MnTiSnO₆ (P4₂nm) by r2SCAN+U and HSE06 (remark: signs depend on the cell's orientation) -> d15 -1.3 pC/N, d31 -0.2 pC/N, d33 0.1 pC/N
CaMgIn₄S₈ (R3m) by r²SCAN (remark: signs depend on the cell's orientation) -> d15 -2.5 pC/N, d22 6.5 pC/N, d31 -4.3 pC/N, d33 9.3 pC/N
InAl₂Sb₃ (Cc) by r2SCAN+rVV10 and r2SCAN (remark: signs depend on the cell's orientation) -> d31 0.6 pC/N, d32 0.8 pC/N, d33 -1.3 pC/N, d35 -0.1 pC/N
CdZnSeS (R3m) by r²SCAN (remark: signs depend on the cell's orientation) -> d15 -4.8 pC/N, d22 -0.1 pC/N, d31 -0.9 pC/N, d33 1.7 pC/N
Ca₂Mg₂GeSi (P4mm) by r²SCAN (remark: signs depend on the cell's orientation) -> d15 0.0 pC/N, d31 0.0 pC/N, d33 0.2 pC/N
LiGaSe2 (Pna21) by r²SCAN (remark: signs depend on the cell's orientation) -> d15 -6.2 pC/N, d24 -2.6 pC/N, d31 -0.8 pC/N, d32 -2.5 pC/N, d33 2.4 pC/N
Gd₃Bi₅O₁₂ (I4̄3m) by r2SCAN and HSE06 (remark: signs depend on the cell's orientation) -> d14 5.7 pC/N
Li₃P₇ (P2₁2₁2₁) by r²SCAN (remark: signs depend on the cell's orientation) -> d14 8.2 pC/N, d25 10.2 pC/N, d36 7.4 pC/N